Within r2SCAN+rVV10, MoCr$_{7}$ [I4/mmm] is found to have an average volume per atom of 11.8 Å^3/atom.

Within PET-MAD-S 1.6 (machine-learned potential), In3AlP2Sb2 [Pmm2] is found to have an average volume per atom of 28.6 Å^3/atom.